DFT results

Cs2RuAsH6 (space group P-3m1) was studied in r2SCAN, where its heat of formation equals 0.01 eV/atom.
YbAu2Si2 (space group I4/mmm) was studied in r2SCAN, where its heat of formation equals -0.55 eV/atom.
Rb6AuO2I (space group Fm-3m) was studied in r2SCAN, where its heat of formation equals -1.05 eV/atom.
Within r2SCAN, NaPtCd2 (space group Fm-3m) is found to have a heat of formation of -0.31 eV/atom.
Rb3HgF5 (space group P6_3/mcm) was studied in r2SCAN+rVV10, where its heat of formation equals -2.48 eV/atom.
LaAuSn (space group F-43m) was studied in r2SCAN, where its heat of formation equals -0.95 eV/atom.
EuTl3 (space group P63/mmc) was studied in r2SCAN, where its heat of formation equals -0.25 eV/atom.
Within r2SCAN, CaMnPF (space group P4/nmm) is found to have a heat of formation of -2.23 eV/atom.